crystal  case  method  initial-state Bader charge of F (no core hole) [e]  Bader charge of F with the core hole (hole charge included) [e]  gain in QTAIM electron population of the adsorbate due to the core hole (exaggerates the charge transfer)
low-cristobalite SiO₂ (101) facet terminated by single silanols at 4.9/nm²  F atom (in a molecule with no bond to the surface; bonded to C; one of 3 alike) of intact adsorbed CF3COOH, surface coverage 0.61 nm⁻²  r²SCAN on r²SCAN+rVV10 geometries  -0.65  0.08  0.05